Q: What does anisotropic Eliashberg theory in PBEsol give for La2Fe3CoGe4 in C222?
A: The anisotropic Eliashberg Tc is 0.0 K.

Q: What does anisotropic Eliashberg theory in PBEsol give for Ti3Nb2Mn6Al in P-3m1?
A: The anisotropic Eliashberg Tc is 4.7 K.

Task: estimate the anisotropic Eliashberg theory in PBEsol result for YZrCo4 in F-43m.
Answer: anisotropic Eliashberg Tc 0.0 K

Task: estimate the anisotropic Eliashberg theory in PBEsol result for Co2Ti4N3 in P4/mmm.
Answer: anisotropic Eliashberg Tc 1.9 K

Task: estimate the anisotropic Eliashberg theory in PBEsol result for FeRuSi in Pnma.
Answer: anisotropic Eliashberg Tc 0.0 K

Task: estimate the anisotropic Eliashberg theory in PBEsol result for Ni2VGe in P6_3/mmc.
Answer: anisotropic Eliashberg Tc 0.9 K